## gaseous tris(N,N'-diisopropylformamidinato)indium (In(iPr-fmd)3), N atom (bonded to 2 C and In; one of 6 alike), molecule in vacuo
HSE06 ΔSCF on r2SCAN+rVV10 geometries results
remark: its lab check passed, but lacked some of these elements
N 1s binding energy (referenced to the vacuum level, calibrated to one measured line): 402.73 eV
N 1s core-level shift with respect to N bound to 3 H atoms in gaseous NH₃: -2.79 eV

## Si₀.₅Ge₀.₅(100)-p(2×2) (clean, asymmetric-dimer model), N atom (bonded to 2 C, and to Si of the surface) of intact adsorbed pyridine, adsorption density 0.82 nm⁻²
HSE06 ΔSCF on r2SCAN+rVV10 geometries results
remark: one random arrangement of the alloy; less sure, as electrons probably drifted into a level that the hole pulls down
N 1s binding energy (referenced to the vacuum level of the adsorbate-free surface, calibrated to one measured line): 405.48 eV

## Ru(0001) with one hcp-bound O atom per four top-layer Ru atoms (2×2 periodicity), N atom (bonded to 2 C and Si) of intact adsorbed trimethyl(pyrrolidino)silane, adsorption density 0.99 nm⁻²
RPBE ΔSCF on r2SCAN+rVV10 geometries results
remark: its lab check passed, but had no case like this
N 1s core-electron binding energy (CEBE) from EF on a scale anchored to one measured line: 398.09 eV

## amorphous Si₃N₄ surface with 4.3 NH₂ and 4.3 NH groups per nm², N atom (bonded to 2 C and Mo; 1.8 Å above the adsorbate-free surface's top heavy atom) of intact adsorbed Mo(NMe2)4, adsorption density 0.86 nm⁻²
PBEsol ΔSCF on r2SCAN+rVV10 geometries results
remark: its lab check passed, but had no case like this; one small patch, and a learned potential made the glass; the surface is metastable, as it has a lower form; partly dissociated, with a bond stretched by over 18%; a bond of the surface opens
N 1s binding energy (referenced to the vacuum level of the adsorbate-free surface, calibrated to one measured line): 402.76 eV
N 1s core-level shift with respect to the substrate line: 1.59 eV

## bare, unpassivated (110) RuAl, N atom (bonded to 2 C and Zr, and to Al of the surface) of intact adsorbed ZrCp(NMe2)3, adsorption density 1.00 nm⁻²
PBEsol ΔSCF on r2SCAN+rVV10 geometries results
remark: its lab check passed, but had no case like this
N 1s core-electron binding energy (CEBE) from EF on a scale anchored to one measured line: 398.56 eV

## SiO₂/GaN (polar faces), mean line of the regular N atoms inside the GaN in a stack
HSE06 ΔSCF results
remark: one small model of the interface
N 1s CEBE relative to Ev of GaN, calibrated using a single measured line: 395.29 eV

## gaseous (tert-butyl)tris(dimethylamido)tin (Sn(tBu)(NMe2)3), N atom (bonded to 2 C and Sn; one of 3 alike), molecule in vacuo
RPBE ΔSCF on r2SCAN+rVV10 geometries results
N 1s binding energy (referenced to the vacuum level, calibrated to one measured line): 403.13 eV
N 1s core-level shift with respect to N bound to 3 H atoms in gaseous NH₃: -2.39 eV

## dimerized Si(100) (2×1) with a monolayer of Cl, one on each dimer atom, N atom (bonded to H and 2 C) of intact adsorbed imidazole, adsorption density 0.85 nm⁻²
r2SCAN ΔSCF on r2SCAN+rVV10 geometries results
remark: a bond of the surface opens; less sure, as electrons probably drifted into a level that the hole pulls down
N 1s binding energy (referenced to the vacuum level of the adsorbate-free surface, calibrated to one measured line): 407.45 eV